First-principles data

tetragonal AsGeNb in No. 129 by DFT-r2SCAN → lattice parameter a 3.586 angstrom, cell parameter along the c axis 7.947 angstrom, volumetric mass density 7.815 g/cc, ⟨d$_{NN}$⟩ 2.668 angstrom
hexagonal Ta$_{4}$V$_{3}$ in No. 191 by BLYP → near-Fermi-level density of states (DOS, window half-width ≈ 0.4 eV) 1.079 states/eV per atom
monoclinic Ag$_{2}$Al in No. 8 by WC → near-Fermi-level density of states (DOS, window half-width ≈ 0.2 eV) 0.284 states/eV per atom
BaRaPd2O6 in P3m1 by DFT-HSE06 → K$_{0}$ 66 GPa
monoclinic MnSn$_{2}$Te$_{4}$ in No. 12 by DFT-HSE06 (remark: doubtful: it relaxed to a cell whose proportions differ from the given one's by over 8%) → theoretical band-gap energy 0.38 eV
Ti8NbVCo2 in I4/mmm, +2% biaxial strain in the (001) plane by DFT-HSE06 → near-Fermi-level density of states (DOS, window half-width ≈ 0.4 eV) 1.127 states/eV per atom
trigonal Al$_{5}$As$_{5}$GaP in No. 156, -2.4% equibiaxial strain in (0001) by DFT-HSE06 → theoretical minimum vertical band gap 2.437 eV
monoclinic BrClFr in No. 12, P = 2 GPa by DFT-PBEsol → mean atomic volume 36.3 Å³ per atom
PbSnSSe in Cm by DFT-HSE06 → frequency of the lowest Γ-point optical mode (negative values denote imaginary frequencies) 35.77 cm-1
monoclinic HfMg$_{5}$ in No. 10 by SCAN+rVV10 → mean atomic volume 21.6 Å³ per atom
orthorhombic LuAlO$_{3}$ (LuAP) in No. 74 by MACE-MPA-0 (machine-learned potential) → E$_{form}$ -3.47 eV per atom
KBrCl2 in R-3m by vdW-DF-cx → Debye temperature from elastic wave velocities 156.6 K